DFT results

According to PBEsol on HSE06 geometries, As substituting for N (AsN) in AlN (charge +3, spin 1/2, about C1 symmetry, nucleus: Al with 4 N at 1.87 to 1.97 Å, 3.13 Å from the atom with the most spin) has an e²qQ/h of ²⁷Al of 8.00 MHz and a site spin magnetisation (Voronoi-cell integration) of 0.005 electrons.
According to DD-PBE0 on HSE06 geometries, C substituting for Al (CAl) in sapphire (Al2O3) (charge +2, spin 1/2, about C1 symmetry, nucleus: Al with 5 O at 1.80 to 1.93 Å, 1.88 Å from the atom with the most spin) has an e²qQ/h of ²⁷Al of 5.58 MHz and a site spin magnetisation (Voronoi-cell integration) of -0.004 electrons.